crystal & system & functional & remark & occupied single-particle defect level vs. conduction band minimum, q = -1, hydroxyl adjacent to two trapped electrons [eV] \\
\hline
H interstitial in an amorphous In-Ti mixed oxide (In:Ti = 5:1 by moles of metal) & site-averaged value & HSE06 & a learned potential made the glass; not checked against measurements; leaves out levels buried in the valence band, so may be too shallow; some of its traps are shallow in r2SCAN, and may ionise in a larger cell & -1.00 \\